ZrSnGe4Si2O16 in #8, uniaxially strained by -0.8% along [001]
functional: SevenNet-0 (machine-learned potential)
volume: 10.0 Å³/atom

SrFe2ZrO6 in #44, (001) in-plane biaxial strain of +0.5%
functional: DFT (PBEsol)
calculated band gap: 0.00 eV

FeMnPdNi in #47
functional: DFT (PBE)
volume: 13.1 Å³/atom

Ta3Al in Pm-3n
functional: DFT (PBEsol)
formation energy: -0.11 eV/atom
experiment: Ta3Al (phase not stated): formation enthalpy = -37.2 kJ/mol (298 K, Knudsen effusion mass spectrometry)

ordered Mg0.25Zn0.75Se in #156, (0001) in-plane biaxial strain of +3%
functional: DFT (PBE)
calculated smallest direct gap: 1.117 eV

FeI3O9 in #173, uniaxially strained by +1.6% along [0001]
functional: SevenNet-0 (machine-learned potential)
remark: not the ground state
volume: 15.8 Å³/atom

RuNiAl2 in P4/mmm, -1% biaxial strain in the (110) plane
functional: DFT (PBEsol)
strain normal to the (110) plane: 0.610 %

MgZn2O3 in #8
functional: DFT (PBEsol)
density: 4.744 g/cm³
mean distance to the nearest neighbour: 1.969 Å
lattice constant a: 5.590 Å
lattice constant b: 9.680 Å
lattice constant c: 5.575 Å
β of the conventional cell: 109.5 °